DFT results

DFT-r2SCAN run on BN [F-43m], Be on B's site next to S on N's site, charge 0 (remark: such values missed their lab check) finished: N 1s ΔBE (initial state, defective minus perfect crystal, 3-atom average at 2.0 Å from the defect center) = -1.00 eV, N 1s ΔBE (initial state, defective minus perfect crystal, 3-atom average at 3.4 Å from the defect center) = 0.26 eV
DFT-r2SCAN run on wurtzite AlN, Si at the Al position paired with Mg at the Al position, charge 0 (remark: such values missed their lab check) finished: N 1s BE(defective) − BE(pristine), initial state only, single atom, higher-valued of 2 kinds of site at 3.4 Å from the defect centre = 0.04 eV